First-principles data

Calculations on tetragonal Al2TeS2 (110) (I41md) with r2SCAN+rVV10 yield an ionization energy of 5.62 eV. With the study of doping limits (r2SCAN+rVV10, against HSE06's band edges), we obtain for orthorhombic SrIn2S4 (Pnma) a p-type doping limit above the valence-band top of 0.43 eV and a n-type doping limit below the conduction-band bottom of -0.14 eV.